{"compound": "tetragonal intermetallic Ta2WRu9", "space_group": "P4/mmm", "system": "-0.5% biaxial strain in the (001) plane", "method": "GGA-PBEsol", "strain normal to the (001) plane [%]": 0.495}
{"compound": "monoclinic intermetallic Ni3Bi4", "space_group": "C2/m", "system": "+3% biaxial strain in the (001) plane", "method": "GGA-PBE", "strain normal to the (001) plane [%]": -3.402}
{"compound": "tetragonal ordered ZnS0.8Te0.2", "space_group": "I-4m2", "system": "+0.5% biaxial strain in the (001) plane", "method": "GGA-PBEsol", "strain normal to the (001) plane [%]": -0.583}
{"compound": "tetragonal Zr3Ti3In2C2 (zirconium titanium indium carbide)", "space_group": "P-4m2", "system": "+0.75% biaxial strain in the (001) plane", "method": "GGA-PBE", "strain normal to the (001) plane [%]": -0.386}
{"compound": "tetragonal elemental iron", "space_group": "I4/mmm", "system": "-1.5% biaxial strain in the (001) plane", "method": "GGA-PBE", "strain normal to the (001) plane [%]": 1.200}
{"compound": "Pb2HfTiO6", "space_group": "P4mm", "system": "+1% biaxial strain in the (001) plane", "method": "GGA-PBEsol", "strain normal to the (001) plane [%]": -1.107}
{"compound": "tetragonal ordered In0.5Al0.5N", "space_group": "I-42d", "system": "+3.6% biaxial strain in the (001) plane", "method": "GGA-PBEsol", "strain normal to the (001) plane [%]": -4.797}
{"compound": "tetragonal Cu2In2SnSb (copper indium tin antimonide)", "space_group": "P-4m2", "system": "+1.5% biaxial strain in the (001) plane", "method": "GGA-PBEsol", "strain normal to the (001) plane [%]": -0.972}
{"compound": "MoNi4", "space_group": "I4/m", "system": "+1.5% biaxial strain in the (001) plane", "method": "GGA-PBE", "strain normal to the (001) plane [%]": -1.879}
{"compound": "tetragonal lanthanum aluminum oxide", "space_group": "I4/mcm", "system": "+2% biaxial strain in the (001) plane", "method": "GGA-PBE", "strain normal to the (001) plane [%]": -1.457}
{"compound": "tetragonal intermetallic NiCuAl2", "space_group": "P4/mmm", "system": "+2.4% biaxial strain in the (001) plane", "method": "GGA-PBEsol", "remark": "doubtful", "strain normal to the (001) plane [%]": -3.225}
{"compound": "TaNb", "space_group": "P4/nmm", "system": "-1% biaxial strain in the (001) plane", "method": "GGA-PBE", "strain normal to the (001) plane [%]": 1.257}
{"compound": "tetragonal lutetium oxide iodide", "space_group": "P4/nmm", "system": "+2% biaxial strain in the (001) plane", "method": "PBE+D3(BJ)", "strain normal to the (001) plane [%]": -1.501}
{"compound": "CdHg3Br8", "space_group": "P-42m", "system": "-2% biaxial strain in the (001) plane", "method": "PBE+D3(BJ)", "strain normal to the (001) plane [%]": 3.124}
{"compound": "tetragonal GeTiO4", "space_group": "P-42_1m", "system": "+0.8% biaxial strain in the (001) plane", "method": "GGA-PBE", "strain normal to the (001) plane [%]": -0.521}
{"compound": "tetragonal ordered Hf0.25Zr0.75N", "space_group": "P4/mmm", "system": "+1.2% biaxial strain in the (001) plane", "method": "GGA-PBE", "strain normal to the (001) plane [%]": -0.566}
{"compound": "Pt2NCl", "space_group": "P42", "system": "+0.5% biaxial strain in the (001) plane", "method": "GGA-PBE", "strain normal to the (001) plane [%]": -0.338}
{"compound": "tetragonal Sr2NbTiO6 (strontium niobium titanium oxide)", "space_group": "P4/mmm", "system": "-0.5% biaxial strain in the (001) plane", "method": "GGA-PBEsol", "strain normal to the (001) plane [%]": 0.267}
{"compound": "tetragonal ordered W0.25Mo0.75", "space_group": "P4/mmm", "system": "-0.75% biaxial strain in the (001) plane", "method": "GGA-PBEsol", "strain normal to the (001) plane [%]": 0.548}
{"compound": "tetragonal ZrAgZnC2 (zirconium silver zinc carbide)", "space_group": "I-4m2", "system": "-1.6% biaxial strain in the (001) plane", "method": "GGA-PBE", "strain normal to the (001) plane [%]": 1.162}
{"compound": "tetragonal MgSn5O6 (magnesium tin oxide)", "space_group": "P4mm", "system": "+1.5% biaxial strain in the (001) plane", "method": "rev-vdW-DF2", "strain normal to the (001) plane [%]": -1.651}
{"compound": "tetragonal Sr3ZrTi2O9 (strontium zirconium titanium oxide)", "space_group": "P4/mmm", "system": "+0.8% biaxial strain in the (001) plane", "method": "GGA-PBE", "strain normal to the (001) plane [%]": -0.425}
{"compound": "tetragonal Mn6InGaN2 (manganese indium gallium nitride)", "space_group": "P4/mmm", "system": "-3% biaxial strain in the (001) plane", "method": "GGA-PBEsol", "strain normal to the (001) plane [%]": 2.577}
{"compound": "tetragonal Ba2TaIrO6 (barium tantalum iridium oxide)", "space_group": "P4/mmm", "system": "+3% biaxial strain in the (001) plane", "method": "r²SCAN", "strain normal to the (001) plane [%]": -1.194}